First-principles data

Ca6P2NS (space group P21/c) was studied in r²SCAN, where its heat of formation equals -1.36 eV per atom.